Calculated properties

Within HSE06-D3(BJ)//r²SCAN+rVV10, the reaction N-H* + ZrCp(NMe2)3 → N-Zr(C5H5)(NMe2)2* + HNMe2 (first ligand exchange) on β-Si3N4(0001) surface with 6.0 NH2/nm² and 6.0 NH/nm² (1.50 nm² cell) (remark: not checked against measurements) is found to have an adsorption energy before reaction (negative if bound) of -0.97 eV, a reaction energy from separated reactants to separated products of -0.64 eV, an energy change from the separated reactants to the separated products, at the energetically preferred site found of -0.71 eV and an energy of the adsorbed products relative to the separated reactants, before desorption of -0.17 eV.
An O atom (bonded to 3 Ga; 2.60 Å from the defect) at an O vacancy holding one H (charge -1; as H on metal; the missing O was bonded to 2 Ga and 2 Zn; nearest metals Ga at 1.4 Å, Ga at 1.7 Å, Ga at 2.1 Å, Ga at 3.0 Å and Ga at 3.6 Å) in amorphous gallium-zinc oxide (5:1 Ga:Zn) was studied in HSE06 on r²SCAN geometries (remark: such values missed their lab check; a learned potential made the glass; metals trap two of the electrons, and in HSE06 such forms are almost never as stable as charge +1; the sign means little, as η is near 1), where its oxygen-17 quadrupolar coupling C_Q equals 5.07 MHz.
Within r²SCAN-D4//ωB97X-D3(BJ), gas-phase negative ion formation via e⁻ + ZnHCl → ZnCl + H⁻ (remark: not checked against measurements) is found to have a minimum energy thermochemically required for the reaction at 0 K of 2.66 eV.
One CO2 molecule in Si4O5N2 glass (at one cell's lowest site, centred 2.55 Å from the nearest atom of the undisturbed glass, closest contact C to O 2.62 Å, at rest) was studied in r²SCAN+rVV10 (remark: a learned potential made the glass; for the intact gas, which may also react with the glass), where its harmonic vibrational frequency of the guest's 7th highest mode with the glass atoms frozen equals 170 cm⁻¹, its harmonic vibrational frequency of the guest's 8th highest mode with the glass atoms frozen equals 150 cm⁻¹ and its harmonic vibrational frequency of the guest's 9th highest mode with the glass atoms frozen equals 80 cm⁻¹.
Within r²SCAN, polar o-HfO2 with 6.25% of the cations replaced by Nd and 1.56% of the O sites left vacant as compensation ((001) film at -2% biaxial strain, one quasi-random Hf30Nd2O63 cell, single domain, axis 1 the long one and 3 along the polarization as counted from fluorite) (remark: not checked against measurements) is found to have a d33,f along the film normal of -2.08 pm/V.
Within transition-state theory on ωB97M-V//r²SCAN+rVV10, B2H6 adsorbed on dimerized (100) face of Si0.5Ge0.5 (2×1 reconstruction, every dimer atom singly Cl-terminated) (1.22 nm² cell) (remark: not checked against measurements; one random arrangement of the alloy) is found to have a log10 of the molecular desorption rate constant in s⁻¹ at 150 °C of 12.8.
the wet-etch step in which aqueous OH⁻ breaks the Si-H bond of the silicon model cluster SiH(SiH3)2-H (4 further explicit waters, etchant at 1 mol/L, an alternative to the lowest path found, associative path) was studied in ωB97M-V/C-PCM//B3LYP-D4 (remark: this method missed its lab check), where its Gibbs free energy barrier at 25 °C (largest rise from the reactants or any preceding minimum) equals 72.9 kJ/mol.
Within optB88-vdW//rev-vdW-DF2, PH3/NiSi2(111) (Si-terminated) (remark: the same calculation in rev-vdW-DF2 missed its lab check on binding energies) is found to have an adsorption free energy in the harmonic approximation at 200 °C and 10 Pa of 0.75 eV, an adsorption free energy in the harmonic approximation at 300 °C and 10 Pa of 0.96 eV and an adsorption free energy in the harmonic approximation at 400 °C and 10 Pa of 1.18 eV.
An In atom (with a share of the trapped electrons; neighbours O at 2.06, 2.24 and 2.25 Å; nearest metal In at 2.89 Å; 4.09 Å from the defect) at interstitial H (charge -1; as a hydroxyl; nearest metals Zn at 2.3 Å, Zn at 2.5 Å, In at 2.5 Å, In at 2.8 Å and Ga at 3.0 Å) in amorphous indium gallium zinc oxide with an atomic ratio of In:Ga:Zn = 3:1:1 was studied in LAK on r²SCAN geometries (remark: such values missed their lab check, which had only other elements; a learned potential made the glass; metals trap two of the electrons, and in HSE06 such forms are almost never as stable as charge +1; includes a lasting rearrangement of the glass), where its ¹¹⁵In quadrupolar coupling constant C_Q equals -463 MHz and its quadrupole asymmetry parameter η equals 0.44.
A vacancy on the aluminum sublattice (V_{Al}) in trigonal Al3Cu2 (P-3m1) (the 2d Al site) was studied in RPBE + dilute-defect thermodynamics (remark: not checked against measurements; defects are too plentiful for the dilute model), where its effective E_f of the defect in stoichiometric material at low T equals 0.67 eV.
Within RPBE//rev-vdW-DF2, the reaction MoO2Br* → MoO2* + Br* on Mo(110) (remark: this method puts whole depositions too far uphill) is found to have a reaction energy with each species adsorbed separately of -0.45 eV.
An In atom (neighbours O at 2.11, 2.14, 2.16, 2.17, 2.25 and 2.30 Å; nearest metal Zn at 3.06 Å; 2.96 Å from the defect) at interstitial H (charge 0; as H on metal; nearest metals Zn at 1.8 Å, In at 2.7 Å, In at 3.0 Å, Zn at 3.4 Å and Zn at 3.5 Å) in reduced-density amorphous InGaZnO4 (ρ = 5.24 g cm⁻³) was studied in r²SCAN (remark: a learned potential made the glass; this form is never the stable one in HSE06), where its s-channel spin population in the atom's projector augmented-wave sphere equals -0.001 electrons, its p-electron spin moment of the atom within its PAW sphere equals -0.002 electrons and its d spin density integrated over the atom's PAW sphere equals -0.001 electrons.
Within PBEsol, the (5 4 -1) surface of W (Im-3m) (unreconstructed, vicinal to (110)) (remark: not checked against measurements) is found to have an electron work function of 4.70 eV.
An In atom (bonded to 5 O; 3.81 Å from the defect) at interstitial H (charge +1; as a hydroxyl; nearest metals Zn at 2.4 Å, Ga at 2.5 Å, In at 2.6 Å, In at 2.9 Å and Ga at 3.0 Å) in amorphous indium gallium zinc oxide with an atomic ratio of In:Ga:Zn = 3:2:1 was studied in r²SCAN (remark: not checked against measurements; a learned potential made the glass; without the cell's charged background, about 0.2 eV higher per unit of positive charge; with the core hole its sign may differ), where its In 1s BE shift (initial state only) vs. mean In BE of the defect-free film equals 0.11 eV and its In 1s BE shift (initial state only, same atom, defective minus pristine) equals 0.08 eV.
Within ωB97X-D3(BJ), the reactant complex of the gas-phase abstraction Ir(acac)(CO)2 + Cl → Ir(CH3C(O)CHC(CH2)O)(CO)2 + HCl (doublet; acac: acetylacetonate) is found to have a relative entropy at 298 K and 1 bar (vs. separated reactants) of -118.0 J/(mol K), an internuclear distance R(Ir–Cl) of the additional bond between the two reactant fragments of 2.44 angstrom, a Mayer bond order of the additional Ir–Cl bond between the two reactants of 0.74, a Hirshfeld group charge Q of the atoms originating from the first reactant of 0.35 e and a net spin population on the first reactant fragment of 0.75.
MoCl5 adsorbed on amorphous MoO3 surface bearing 4.1 OH groups per square nanometer, a model of the native oxide on Mo metal (1.46 nm² cell) was studied in HSE06-D3(BJ)//r²SCAN+rVV10 (remark: not checked against measurements; one patch of a glass that a learned potential made), where its molecular adsorption energy, E(surface + molecule) − E(surface) − E(molecule) equals -0.95 eV.